PBE predicts that a neutral missing tin atom (V_Sn) in O3 Rb2 Sn2 (No. 166) (28-atom cell) (remark: doubtful: the moment doesn't fit the electron count, so bands are partly filled on this k-mesh) has a net μ_spin per cell of 1 μB and a max. atomic spin moment m_s of 0.065 μB. PBEsol gives a neutral missing silicon atom (V_Si) (site 2 of 2) in ordered Si0.5Ge0.5O2 (No. 1) (24-atom cell) (remark: doubtful) a max. atomic spin moment m_s of 0.609 μB. LDA predicts that MgO (Fm-3m) has a formation energy per atom of -3.1 eV atom⁻¹. Experiment gives it a formation enthalpy of -601.5 kJ/mol (periclase, 298 K, assessed for consistency with phase equilibria). LDA predicts that an Al5 Ni2(110) slab (No. 12) (10.6 Å film) has a density of electronic states g(E) within roughly 0.2 eV on either side of the Fermi level of 0.445 states/eV per atom. HSE06+D3(BJ) gives a tetragonal MgF2(001) slab (13.7 Å film) a calculated direct band gap of 8.074 eV. Measurements on bulk MgF2 (P42/mnm) find an optical gap of 11.8 eV (single crystal, approximate one-photon absorption edge). MACE-MPA-0 (machine-learned potential) predicts that CdBiS2I (C2/m) has a formation energy per atom of -0.5 eV atom⁻¹. r2SCAN+rVV10 gives In substituting for Cd in SrCd (Pm-3m) (25% In) a density of electronic states g(E) within roughly 0.4 eV on either side of the Fermi level of 0.616 states/eV per atom. PBEsol gives a (100) film of RuB2 (about 7 Å thick) a density of electronic states g(E) within roughly 0.2 eV on either side of the Fermi level of 0.295 states/eV per atom. r²SCAN predicts that a Heusler MnNi2Sb(110) slab (8.4 Å film) has a magnetic moment per atom of 1.1 μB/atom. r²SCAN predicts that HfZrTi2Mo2N6 (Pm) has a formation energy per atom of -1.4 eV atom⁻¹. PBE+D3(BJ) predicts that a two-dimensional (2D) nanosheet of 1T-PtSe2 (2 layers) has a CBM depth below vacuum of 4.6 eV. PBE predicts that ReWS2Se2 (P-6m2) (remark: doubtful: it includes the strain energy of another functional's geometry) has an E_mix (ref. WSSe and ReSSe, both P-6m2) of -26.97 meV atom⁻¹. LDA predicts that rock salt YP (No. 225) has a longitudinal wave velocity of the polycrystalline aggregate of 6.298 km/s, a polycrystalline transverse sound velocity of 3.770 km/s and a Debye temperature derived from elastic moduli of 447.1 K. PBEsol predicts that a gallium-for-germanium substitution (Ga_Ge) in a sheet of Ge1 S2 (8.33% Ga) has a calculated widest band gap in the vicinity of the Fermi level of 1.449 eV and a calculated HOMO-LUMO energy gap ΔE_HL of 0.000 eV. PET-OMat-S (machine-learned potential) gives an α-Ti(0001) slab (9.3 Å film) an E_surf of 1.7 J/m^2. Experimentally, Ti (P63/mmc) has a mean surface energy of 1.7 J/m². vdW-DF-cx gives ordered GaAs0.5Sb0.5 (No. 26) (remark: doubtful: it includes the strain energy of another functional's geometry) a formation energy per atom of -0.2 eV atom⁻¹. LDA predicts that α-Sn (Fd-3m) has a compression modulus of 46 GPa. In the lab, it shows a bulk modulus of 42.6 GPa (α (diamond cubic)). r²SCAN gives Ge3 Mg1 O6 Sn2 (No. 25) a harmonic mean of the directional hole effective masses of 0.779 m_0. HSE03 gives ordered AlP0.2As0.8 (No. 160) a calculated band gap E_g of 1.9 eV. PW91 predicts that Cd1 Cu1 Mg4 O6 (No. 10) has a max. atomic spin moment m_s of 0.552 μB. LDA gives the (111) surface of L12 MnNi3 (Pm-3m) (6.2 Å film) a calculated band gap E_g of 0.0 eV. In experiments on bulk MnNi3 (ordered fcc, Pm-3m), the band gap is 0 eV (metallic, no gap). LDA predicts that an ordered NiGe0.5Si0.5(001) slab (No. 11) (17.0 Å film) has a density of electronic states g(E) within roughly 0.2 eV on either side of the Fermi level of 0.350 states/eV per atom. revPBE+D3(BJ) gives a sheet of beta-GaS (P63/mmc) (1 layer) a CBM depth below vacuum of 3.6 eV. LDA predicts that ScGe2SbS5 (P3m1) has a calculated direct band gap of 0.813 eV.